DFT-r2SCAN run on YSc2Zn9 (space group No. 166) finished: σ_abs/V for a small spherical nanoparticle in water at λ = 400–700 nm = 19 μm²/μm³, σ_abs/V for a small spherical nanoparticle in water at λ = 700–1350 nm = 6.1 μm²/μm³
DFT-r2SCAN run on Ti3Ni5P4 (space group No. 6) finished: σ_abs/V for a small spherical nanoparticle in water at λ = 400–700 nm = 13 μm²/μm³, σ_abs/V for a small spherical nanoparticle in water at λ = 700–1350 nm = 5.1 μm²/μm³
DFT-r2SCAN run on SrIr3Sn2 (space group No. 191) finished: σ_abs/V for a small spherical nanoparticle in water at λ = 400–700 nm = 23 μm²/μm³, σ_abs/V for a small spherical nanoparticle in water at λ = 700–1350 nm = 4.9 μm²/μm³
DFT-r2SCAN run on Rh3Pt3Sn2 (space group No. 47) finished: σ_abs/V for a small spherical nanoparticle in water at λ = 400–700 nm = 10 μm²/μm³, σ_abs/V for a small spherical nanoparticle in water at λ = 700–1350 nm = 2.5 μm²/μm³
DFT-r2SCAN run on Ca6Ag5Al (space group No. 71) finished: σ_abs/V for a small spherical nanoparticle in water at λ = 400–700 nm = 42 μm²/μm³, σ_abs/V for a small spherical nanoparticle in water at λ = 700–1350 nm = 5.5 μm²/μm³
DFT-r2SCAN run on Zr2Pd2Ag2InAl (space group P-4m2) finished: σ_abs/V for a small spherical nanoparticle in water at λ = 400–700 nm = 15 μm²/μm³, σ_abs/V for a small spherical nanoparticle in water at λ = 700–1350 nm = 6.1 μm²/μm³
DFT-r2SCAN run on YScAu4Ga2 (space group No. 166) finished: σ_abs/V for a small spherical nanoparticle in water at λ = 400–700 nm = 24 μm²/μm³, σ_abs/V for a small spherical nanoparticle in water at λ = 700–1350 nm = 3.2 μm²/μm³
DFT-r2SCAN run on Mg4Zn2Ga5 (space group No. 10) finished: σ_abs/V for a small spherical nanoparticle in water at λ = 400–700 nm = 7.8 μm²/μm³, σ_abs/V for a small spherical nanoparticle in water at λ = 700–1350 nm = 1.2 μm²/μm³
DFT-r2SCAN run on BaZnGa6 (space group No. 123) finished: σ_abs/V for a small spherical nanoparticle in water at λ = 400–700 nm = 11 μm²/μm³, σ_abs/V for a small spherical nanoparticle in water at λ = 700–1350 nm = 3.8 μm²/μm³
r2SCAN+U run on CuSbTeO6 (space group No. 163) finished: σ_abs/V for a small spherical nanoparticle in water at λ = 400–700 nm = 5.6 μm²/μm³, σ_abs/V for a small spherical nanoparticle in water at λ = 700–1350 nm = 3.3 μm²/μm³
DFT-r2SCAN run on Ta3Nb2B6 (space group No. 65) finished: σ_abs/V for a small spherical nanoparticle in water at λ = 400–700 nm = 15 μm²/μm³, σ_abs/V for a small spherical nanoparticle in water at λ = 700–1350 nm = 5.2 μm²/μm³
DFT-r2SCAN run on MnFe7 (space group Im-3m) finished: σ_abs/V for a small spherical nanoparticle in water at λ = 400–700 nm = 16 μm²/μm³, σ_abs/V for a small spherical nanoparticle in water at λ = 700–1350 nm = 7.5 μm²/μm³
DFT-r2SCAN run on Ti2AgZn3 (space group No. 123) finished: σ_abs/V for a small spherical nanoparticle in water at λ = 400–700 nm = 17 μm²/μm³, σ_abs/V for a small spherical nanoparticle in water at λ = 700–1350 nm = 5.3 μm²/μm³
DFT-r2SCAN run on ScTi2AlC (space group No. 123) finished: σ_abs/V for a small spherical nanoparticle in water at λ = 400–700 nm = 11 μm²/μm³, σ_abs/V for a small spherical nanoparticle in water at λ = 700–1350 nm = 3.6 μm²/μm³
DFT-r2SCAN run on MgHfCo2 (space group No. 123) finished: σ_abs/V for a small spherical nanoparticle in water at λ = 400–700 nm = 14 μm²/μm³, σ_abs/V for a small spherical nanoparticle in water at λ = 700–1350 nm = 3.8 μm²/μm³
DFT-r2SCAN run on LaMg3Zn2 (space group C2/m) finished: σ_abs/V for a small spherical nanoparticle in water at λ = 400–700 nm = 19 μm²/μm³, σ_abs/V for a small spherical nanoparticle in water at λ = 700–1350 nm = 5.2 μm²/μm³
DFT-r2SCAN run on ZrTaNb2 (space group Fm-3m) finished: σ_abs/V for a small spherical nanoparticle in water at λ = 400–700 nm = 18 μm²/μm³, σ_abs/V for a small spherical nanoparticle in water at λ = 700–1350 nm = 2.8 μm²/μm³
DFT-r2SCAN run on Ni9InAl2 (space group No. 123) finished: σ_abs/V for a small spherical nanoparticle in water at λ = 400–700 nm = 18 μm²/μm³, σ_abs/V for a small spherical nanoparticle in water at λ = 700–1350 nm = 3.2 μm²/μm³
r2SCAN+rVV10 run on Tm5Sb3 (space group No. 62) finished: σ_abs/V for a small spherical nanoparticle in water at λ = 400–700 nm = 16 μm²/μm³, σ_abs/V for a small spherical nanoparticle in water at λ = 700–1350 nm = 7.6 μm²/μm³
DFT-r2SCAN run on Nb2V4Si3C3 (space group No. 15) finished: σ_abs/V for a small spherical nanoparticle in water at λ = 400–700 nm = 14 μm²/μm³, σ_abs/V for a small spherical nanoparticle in water at λ = 700–1350 nm = 5.3 μm²/μm³
DFT-r2SCAN run on Ba3CaAu4 (space group P4/mmm) finished: σ_abs/V for a small spherical nanoparticle in water at λ = 400–700 nm = 31 μm²/μm³, σ_abs/V for a small spherical nanoparticle in water at λ = 700–1350 nm = 13 μm²/μm³
DFT-r2SCAN run on Ca3Mg4Pt4 (space group No. 71) finished: σ_abs/V for a small spherical nanoparticle in water at λ = 400–700 nm = 23 μm²/μm³, σ_abs/V for a small spherical nanoparticle in water at λ = 700–1350 nm = 5.3 μm²/μm³
DFT-r2SCAN run on Y3PtAg2In3 (space group No. 189) finished: σ_abs/V for a small spherical nanoparticle in water at λ = 400–700 nm = 18 μm²/μm³, σ_abs/V for a small spherical nanoparticle in water at λ = 700–1350 nm = 6.0 μm²/μm³
DFT-r2SCAN run on Ti5Ga2P2 (space group Cmce) finished: σ_abs/V for a small spherical nanoparticle in water at λ = 400–700 nm = 14 μm²/μm³, σ_abs/V for a small spherical nanoparticle in water at λ = 700–1350 nm = 5.1 μm²/μm³